Simulation summary

PBEsol on HSE06 geometries run on hexagonal GeO₂, sulfur on the oxygen site, charge +1, spin 1/2, about C1 symmetry, nucleus: S with 2 Ge at 2.26 to 2.28 Å, part of the defect and with the most spin (remark: a lower, rearranged state exists) finished: ³³S NQCC = -19.0 MHz, local spin population from Voronoi analysis = 0.698 electrons
r2SCAN-D4//ωB97X-D3(BJ) run on gaseous MnCp(CO)2(PH3), name: dicarbonyl(cyclopentadienyl)(phosphine)manganese (remark: not checked against measurements; another form is lower in this method) finished: anion vertical detachment energy (anion consists of loosely bound fragments) = 1.91 eV
PBEsol ΔSCF on r2SCAN+rVV10 geometries run on α-cristobalite SiO2(101) with 4.9 single silanols per nm², C atom (in C13H17O4Zr; bonded to H, 2 C and Zr; C-C 1.41 to 1.42 Å, C-Zr 2.52 Å; one of 4 alike) of the adsorbed product of the step O-Zr(MeCp)2(OMe)* + O3 → O-Zr(MeCp)(OMe)(MeCpO3)* (earlier: Zr(MeCp)2Me(OMe) binds at O-H and loses Me as CH4), coverage 0.61 per nm² (remark: its lab check passed, but had no case like this; the product may have lower forms) finished: EB(C 1s) (adsorbate-free surface E_vac = 0, calibrated to one experimental line) = 290.61 eV
HSE06 hybrid DFT run on Ga on Hf's site near the interface of amorphous HfO2 on amorphous InGaZn4O7, 1.0 Å into the amorphous HfO2 from interface 1, at a site bonded to 7 O (remark: one site in one model) finished: total spin magnetization in charge state -1 = 0.00 μ_B, d_min of the Ga atom (bond to O, q = -1) = 1.850 angstrom, IAO atomic charge of Ga for the defect in charge state -1 = 1.05 e